| Crystal | Symmetry | System | Method | Remark | Result |
|---|---|---|---|---|---|
| an isolated pair of neutral Lu and Hg atoms | - | lowest electronic state found, head-on collision, by centre-of-mass energy | scalar-relativistic r2SCAN | not checked against measurements | distance of closest approach (at 1000 eV) 0.769 Å; distance of closest approach (at 3000 eV) 0.583 Å |
| an O vacancy with 2 La in place of 2 Hf beside it near the interface of amorphous HfO2 on amorphous InGaZnO4 | - | 5.7 Å into the amorphous HfO2 from interface 1 | DFT-HSE06 | one site in one model | net spin moment (charge state +1) 1 μB; largest Hirshfeld spin of one atom, on O (charge state +1) 0.68 μB |
| hydrolytic cleavage of the titanium–oxygen bond of the TiO2 model compound Ti(OH)3-OTi(OH)3 by H3O⁺ in aqueous acid | - | 1 further explicit water, etchant at 1 mol/L, hydrolysis | ωB97M-V/SMD//B3LYP-D4 | this method missed its lab check; the metal has fewer neighbors than in many solids, so may react far more easily than its film; the metal may hold too few waters; with so few waters the barrier may be far off; ωB97M-V's barriers on metals are below measured ones; forms with a further bridge, which can be much lower, were left out | gas-phase electronic part of the Gibbs energy barrier at 25 °C 50.2 kJ/mol; continuum solvation part of the Gibbs energy barrier at 25 °C -7.1 kJ/mol; zero-point part of the Gibbs energy barrier at 25 °C 4.4 kJ/mol; thermal enthalpy part of the Gibbs energy barrier at 25 °C -4.8 kJ/mol; entropic (-TΔS) part of the Gibbs energy barrier at 25 °C 9.0 kJ/mol |
| VN | #187 | interstitial Pt (Pt_i) | PBEsol on r2SCAN geometries | not checked against measurements; it pushes an atom of V off its site | solution energy (against bulk Pt) 13.96 eV |
| amorphous SiO2 with 4.1 OH per nm² | - | band of the Si-O stretch of OH bonded to Si (mixed with the bend of OH bonded to Si; motion of the slab's own bonds; the higher in wavenumber of 2 such; one mode per cell) at the reacting site before the step O-H* + SiMe3(NMe2) → O-SiMe2(NMe2)* + CH4, 1.5 nm² cell | DFT-PBEsol | one small patch, and a learned potential made the glass | mean length of the stretching bonds 1.602 Å |
| gas-phase ion-pair formation e⁻ + Hf(NMe2)3(OAc) → Hf(NMe2)3⁺ + OAc⁻ + e⁻ | - | - | PBE0-D3(BJ)//ωB97X-D3(BJ) | not checked against measurements | thermochemical threshold energy at 0 K 7.83 eV |
| BSG dielectric containing four boron atoms per 15 silicon atoms (represented by Si30B8O72) | - | one H2O molecule, at one cell's lowest site, centred 2.04 Å from the nearest atom of the undisturbed glass, closest contact O to B 1.63 Å | r2SCAN on r2SCAN+rVV10 geometries | not checked against measurements; the glass is a bond-switching model | solution energy (from the free gas, negative if bound) -0.64 eV |
| rutile (TiO2) | - | defect pair of a Mg-for-Ti substitution and a F-for-O substitution (Mg_Ti–F_O), charge -1, atom: Mg with 1 F at 2.01 Å and 5 O at 2.02 to 2.04 Å, part of the defect | PBEsol ΔSCF on r2SCAN geometries | such values missed their lab check, which had only other elements; the frozen core may make Mg's shifts 10 to 20% too large | core-level Mg 2p binding-energy shift (relative to Mg on Ti's site at charge -2) 0.16 eV |
| Si(NHSiH3)(NH2)2-NHSiH3 + 2 HF reaction in water (Si–N cleavage, silicon nitride cluster model) | - | 3 further explicit waters, etchant at 1 mol/L, its parts already together, associative path | ωB97M-V/SMD//B3LYP-D4 | this method missed its lab check | electronic energy of the third intermediate relative to the separated reactants (adduct) -178.6 kJ/mol; electronic energy of the fourth transition state relative to the separated reactants (H transfer) -141.5 kJ/mol; electronic energy of the fourth intermediate relative to the separated reactants (adduct) -151.8 kJ/mol; electronic energy of the fifth transition state relative to the separated reactants (H transfer) -137.8 kJ/mol; electronic energy of the fifth intermediate relative to the separated reactants (adduct) -159.6 kJ/mol; electronic energy of the sixth transition state relative to the separated reactants (Si-N breaks) -134.9 kJ/mol |
| AlN | - | defect pair of a Zr-for-Al substitution and a Si-for-Al substitution (Zr_Al–Si_Al), charge 0, spin 1, about C1 symmetry, nucleus: Si with 4 N at 1.71 to 1.79 Å, part of the defect, 3.2 Å from the atom with the most spin | DD-PBE0 on HSE06 geometries | the isotropic part lacks core polarization | isotropic ²⁹Si hyperfine coupling a -22.9 MHz; axial ²⁹Si hyperfine coupling b (A∥ = a + 2b) 0.83 MHz |
| amorphous oxide of In and Ga in the atomic ratio 1:1 | - | O atom (bonded to 1 In and 2 Ga; 3.82 Å from the defect) at an O vacancy (charge 0; the missing O was bonded to 1 In and 2 Ga; nearest metals Ga at 1.5 Å, Ga at 1.7 Å, In at 2.3 Å, In at 3.5 Å and In at 3.6 Å) | DFT-r2SCAN | not checked against measurements; a learned potential made the glass; with the core hole its sign may differ | initial-state O 1s binding-energy shift (relative to its element's mean in the defect-free film) -0.04 eV; initial-state O 1s binding-energy shift (relative to the same atom without the defect) -0.08 eV |
| Ge4SeS3 | P-1 | Bi on Se's site, an ordered alloy | DFT-HSE06 | a charge may not be stable; not checked against measurements | emission width at 300 K (electron capture at charge 0) 0.28 eV |
| an O vacancy near the interface of GeO2 on Ge(001) (model 2) | - | 1.5 Å into the Ge from interface 1, total charge 0, reaction: Ge-Ge + H2 → Ge-H + H-Ge | RPBE | one path at one site in one model; the products have a lower arrangement; not checked against measurements | reverse barrier 1.13 eV; reaction energy (final less initial state) 1.32 eV |
| the gas-phase abstraction Rh(C2H4)2(acac) + O → Rh(CH3C(O)CHC(CH2)O)(C2H4)2 + OH | - | acac: acetylacetonate | ωB97X-D3(BJ) | - | Hirshfeld charge on the Rh in the first product 0.36 e; O-H distance (new bond in the second product) 0.98 Å; O-H Mayer bond order (new bond in the second product) 0.99; Hirshfeld charge on the O in the second product -0.17 e |
| interstitial C near the interface of nitrided SiO2 on the polar faces of 4H-SiC | - | 1.8 Å into the amorphous SiO2 from interface 1, the Si face, (0001), of 4H-SiC against nitrided SiO2, bonded to 1 C + 1 H at charge +2, bonded to 1 C + 2 Si at charge -2 | DFT-HSE06 | one site in one model; its rebonding leaves an atom further out short of a bond; the defect moves or rebonds away from this site; not converged with the cell's size; this method missed its lab check | effective correlation energy U (charge +1) -0.16 eV |
| amorphous In-Ga-Zn-O (In:Ga:Zn = 1:1:2) | - | H on metal at an O vacancy holding one H (charge -1; with two electrons trapped on metals) | LAK on r2SCAN geometries | such values missed their lab check, which had only other elements; a learned potential made the glass; most sites may ionize in a larger cell; some sites include a lasting rearrangement of the glass; most sites are probably less stable than at charge +1 | size of the quadrupole coupling C_Q of ²H (mean over 29 sites) 0.064 MHz; size of the quadrupole coupling C_Q of ²H (lowest of 29 sites) 0.032 MHz; size of the quadrupole coupling C_Q of ²H (highest of 29 sites) 0.101 MHz; scatter (1σ) of the size of the quadrupole coupling C_Q of ²H (over 29 sites) 0.019 MHz; size of the quadrupole coupling C_Q of ²H (mean over the 8 sites where it's bonded to 1 Ga and 1 Zn) 0.079 MHz; size of the quadrupole coupling C_Q of ²H (mean over the 5 sites where it's bonded to 1 In and 1 Zn) 0.065 MHz |
| gaseous Ru(HCOO)F4 | - | - | ωB97M-V//ωB97X-D3(BJ) | - | ground-state spin multiplicity 4 |
| GaP | - | defect pair of interstitial H and a Zn-for-Ga substitution (H_i–Zn_Ga), charge -1, spin 1/2, about Cs symmetry, nucleus: P with 1 H at 1.51 Å, 3 Ga at 2.34 to 2.58 Å and 1 Zn at 2.42 Å, 2.58 Å from the atom with the most spin | DFT-HSE06 | this charge is never the stable one; the isotropic part lacks core polarization | isotropic ³¹P hyperfine coupling a 366 MHz; axial ³¹P hyperfine coupling b (A∥ = a + 2b) -23.7 MHz |
| aqueous cleavage of the Si-Sb bond of SiH2(OH)-SbH2 (a cluster model of antimony-doped silicon) by water (helped by NH3) | - | 3 further explicit waters, etchant at 1 mol/L, an alternative to the lowest path found, direct path with no adduct | ωB97M-V/C-PCM//B3LYP-D4 | this method missed its lab check | Gibbs energy barrier at 25 °C (largest rise from the reactants or any minimum reached first) 52.8 kJ/mol |
| amorphous Ga-Zn oxide (Ga:Zn = 1:1) | - | O atom (bonded to 1 Ga and 2 Zn; 2.83 Å from the defect) at an O vacancy holding one H (charge +1; as H on metal; the missing O was bonded to 3 Ga; nearest metals Ga at 1.9 Å, Ga at 2.4 Å, Ga at 2.8 Å, Zn at 2.9 Å and Zn at 3.4 Å) | LAK on r2SCAN geometries | such values missed their lab check; a learned potential made the glass | quadrupole coupling C_Q of ¹⁷O 4.43 MHz |
| (Zn, Si) co-doped layered hexagonal GaN with 8.33% Zn and 8.33% Si on the cation sites, layers held flat | - | clamped to the wurtzite phase's (0001) plane at +2% biaxial strain, one quasi-random Ga40Zn4Si4N48 cell | DFT (LDA) | not checked against measurements | energy relative to the wurtzite film 451.0 meV per formula unit |
| HfS2 (P-3m1) with N on 5.56% of the S sites (1.7×10²¹ cm⁻³) | - | bulk layered crystal, periodic array of neutral dopants, at the undoped r2SCAN+rVV10 lattice, no spin-orbit coupling | LAK on r2SCAN+rVV10 geometries | not checked against measurements | Fermi level below the valence band edge (undoped host with as many holes in rigid bands) 0.277 eV; density of states at the Fermi level (undoped host with as many holes in rigid bands) 1e+22 per eV per cm³ |
| N vacancy with added Cl near the interface of Si3N4 on the polar faces of Al0.25Ga0.75N | - | 1.4 Å into the Al0.25Ga0.75N from interface 1, the metal face, (0001), of Al0.25Ga0.75N against Si3N4 | DFT-HSE06 | one site in one model; not checked against measurements | passivation reaction energy (negative if exothermic) exchanging atoms with Cl2 molecules (Fermi level at mid-gap of Al0.25Ga0.75N) -0.91 eV; passivation reaction energy (negative if exothermic) from HCl, releasing 1/2 H2 (Fermi level at mid-gap of Al0.25Ga0.75N) 0.07 eV |
| (2×1) reconstruction of clean Si(001) | - | band of the twist of SiH2 bonded to Cl and Ge (one mode per cell) at the reacting site after the step SiH3Cl(g) → SiH2Cl* + H* (at the two atoms of one dimer (bare Si and bare Ge)), 2.4 nm² cell | r2SCAN+rVV10 | not checked against measurements; the product may have lower forms | infrared intensity (per cell, field normal to the surface) 1.4 km/mol |
| gaseous 2,3-dimethyl-1,3-butadiene (dmbd) | - | C atom (bonded to 3 H and C; one of 2 alike), isolated molecule | all-electron r2SCAN ΔSCF on r2SCAN+rVV10 geometries | - | core-level C 1s binding-energy shift (relative to C bonded to 4 H in gaseous CH4) -0.23 eV |
| atomic H on the (110) facet of RhAl terminated by both Al and Rh, precovered with 7.9 CH3 per square nanometre | - | 1.01 nm² cell | RPBE//rev-vdW-DF2 | the same calculation in rev-vdW-DF2 missed its lab check on clean surfaces | formation energy (against H2(g)) -0.01 eV; change in adsorption energy from the clean surface (positive if weaker) 0.36 eV |
| aqueous cleavage of the Si-O bond of Si(CH3)(OH)2-OSiH3 (a cluster model of a low-k organosilicate) by acetic acid | - | 3 further explicit waters, etchant at 1 mol/L, associative path | ωB97M-V/C-PCM//B3LYP-D4 | this method missed its lab check | Gibbs energy barrier at 25 °C (largest rise from the reactants or any minimum reached first) 84.7 kJ/mol; log10 of the Eyring rate per bond in s⁻¹ (25 °C, 1 mol/L of etchant) -2.0 |
| one O2 molecule on free-standing monolayer 1H-MoS2 with one Mo vacancy | - | - | rev-vdW-DF2 on r2SCAN+rVV10 geometries | r2SCAN+rVV10 missed its lab check on the few such cases measured; one such state, which may not be the lowest | energy relative to the free gas (dissociated and chemisorbed) -1.42 eV |
| amorphous In-Ga-Zn-O (In:Ga:Zn = 4:1:1) | - | O atom (neighbours In at 2.09 Å (which has 5 O), In at 2.10 Å (5 O), In at 2.13 Å (5 O), In at 2.26 Å (5 O); 2.72 Å from the defect) at an O vacancy (charge 0; the missing O was bonded to 3 In and 2 Zn; nearest metals In at 1.5 Å, In at 2.3 Å, In at 2.4 Å, Zn at 2.4 Å and Zn at 2.5 Å), 1 eV broadening, energy scale calibrated to ZnO's measured peak | r2SCAN with half a core hole | such values missed their lab check; a learned potential made the glass | onset of the O K-edge absorption (where the cross-section reaches 0.25 Mb) 531.64 eV; centroid of the O K-edge absorption (over 528 to 548 eV) 538.53 eV; peak energy of the O K-edge absorption (1st of 3 peaks) 533.4 eV; peak energy of the O K-edge absorption (2nd of 3 peaks) 539.9 eV; peak energy of the O K-edge absorption (3rd of 3 peaks) 546.2 eV |
| Ge–N bond cleavage in GeF3-NH2 (a cluster model of an oxidized germanium nitride surface) by HF in aqueous solution | - | 3 further explicit waters, etchant at 1 mol/L, associative path | ωB97M-V/SMD//B3LYP-D4 | this method missed its lab check; the change with temperature is unreliable | Gibbs energy barrier at 80 °C (largest rise from the reactants or any minimum reached first) 93.7 kJ/mol; log10 of the Eyring rate per bond in s⁻¹ (80 °C, 1 mol/L of etchant) -1.0 |
| reaction of adsorbed Al(CH3)2 with adsorbed ZrCl4 to adsorbed Al(CH3)2Cl and adsorbed ZrCl3 on Al-terminated D0₂₃-ZrAl3(110) | - | - | harmonic transition-state theory on r2SCAN+rVV10//rev-vdW-DF2 | the same calculation in rev-vdW-DF2 missed its lab check on barriers | log10 of the forward rate constant in s⁻¹ (200 °C, per site at unit coverages) 2.6; log10 of the forward rate constant in s⁻¹ (300 °C, per site at unit coverages) 4.3; log10 of the forward rate constant in s⁻¹ (400 °C, per site at unit coverages) 5.6; log10 of the backward rate constant in s⁻¹ (300 °C, per site at unit coverages) 8.5 |
| Ru(0001), with a quarter layer of O in hcp hollows (2×2) | - | surface O atom (bonded to 2 Ru, and to Si of the adsorbate; 0.5 Å above the adsorbate-free surface's top heavy atom) beside intact adsorbed SiF2, coverage 0.99 per nm² | r2SCAN ΔSCF on r2SCAN+rVV10 geometries | its lab check passed, but had no case like this; a bond of the surface opens | core-level O 1s binding energy (from the Fermi level, calibrated to one measured line) 530.03 eV |